Computed values

Y2Ir2In [Immm]; r²SCAN; shear modulus: 39.3 GPa; Young's modulus: 106 GPa; Poisson ratio: 0.35; density: 10.5 g/cm³; hydrostatic bulk modulus: 118 GPa; universal anisotropy index: 0.61
orthorhombic LuRuB4 [Pbam], 99Ru Mössbauer resonance; r²SCAN; isomer shift against Ru metal (Ru): -0.23 mm/s; quadrupole coupling (Ru): 0.38 mm/s; field gradient Vzz (Ru): 4.95 ×10²¹ V/m²; field gradient's asymmetry (Ru): 0.55
monoclinic KTe2O6 [C2/m]; HSE; calculated least direct gap: 2.70 eV; calculated band gap with spin-orbit coupling: 2.47 eV; calculated least direct gap with spin-orbit coupling: 2.69 eV
Y2BiS [R-3m]; r2SCAN+rVV10; colour CIELAB (L*): 64; colour CIELAB (a*): 2; colour CIELAB (b*): -8; colour CIELAB (C*): 8
Na2AgCdBr6 [P1]; HSE; calculated least direct gap: 1.06 eV
orthorhombic FrAgPaS3 [Cmcm]; HSE; calculated band gap: 2.6 eV
CaLaPH2 [Cmcm]; r2SCAN+SOC; valence spin splitting: 0.00 meV; valence spin splitting coefficient α: 0.00 eV Å; conduction spin splitting: 0.00 meV; conduction spin splitting coefficient α: 0.00 eV Å
orthorhombic Nb2PdSn [Immm]; r²SCAN; electrons per atom (filled shells, Sn 5p): 2.8; band centre from the Fermi level (filled shells, Sn 5p): -3.54 eV
hexagonal GdGa2 [P6/mmm]; r²SCAN; field gradient Vzz (Gd): 3.33 ×10²¹ V/m²; field gradient's asymmetry (Gd): 0.16; quadrupole coupling size (Gd): 102 MHz; highest NQR line (Gd): 51.4 MHz; field gradient Vzz (Ga): 0.60 ×10²¹ V/m²; field gradient's asymmetry (Ga): 0.17
orthorhombic Hf3Ru [Immm]; r²SCAN; interband ε2 (3 eV): 17; interband ε2 (5 eV): 12
KMo2P3O14 [P21]; r²SCAN; field gradient Vzz (K): -0.85 ×10²¹ V/m²; field gradient's asymmetry (K): 0.42; quadrupole coupling size (K): 1.24 MHz; highest NQR line (K): 0.638 MHz
triclinic C5H10N7NaO2 [P-1]; r2SCAN+rVV10; field gradient Vzz (Na): 1.41 ×10²¹ V/m²; field gradient's asymmetry (Na): 0.34; quadrupole coupling size (Na): 3.55 MHz; highest NQR line (Na): 1.81 MHz